Formula & Symmetry & Theory & Remark & Result \\
\hline
Bi1 K1 Se2 & R3̄m & r²SCAN+rVV10 & - & reaction energy for release of solid selenium 1.08 eV per Se atom; mass fraction released as Se in the first step 19.4 % \\
Cs1 Se2 Y1 & P6₃/mmc & r²SCAN+rVV10 & - & reaction energy for release of solid selenium 4.10 eV per Se atom; mass fraction released as Se in the first step 41.6 % \\
In1 Se3 Si1 & P2₁/c & r²SCAN+rVV10 & the crystal is unstable & reaction energy for release of solid selenium 0.73 eV per Se atom \\
As1 Rb3 Se4 & Pnma & r²SCAN+rVV10 & - & reaction energy for release of solid selenium 0.44 eV per Se atom; mass fraction released as Se in the first step 12.2 % \\